Calculated properties

| formula | space group | case | method | electronic DOS in a window of about ±0.4 eV centered on the Fermi energy [states/eV per atom] |
|---|---|---|---|---|
| pentacopper silicide | Cm, No. 8 | - | HSE06 | 0.226 |
| Hf6C5 | R-3m | neutral Hf vacancy (site 2 of 3), 33-atom cell | GAM | 0.323 |
| TaWMoP3 | R3, No. 146 | vanadium-on-tantalum substitution, 1 in every 4 substituted | r²SCAN | 0.446 |
| molybdenum mononitride | P3m1, No. 156 | hydrogen-on-nitrogen substitution, 1 in every 18 substituted | SOGGA11 | 0.495 |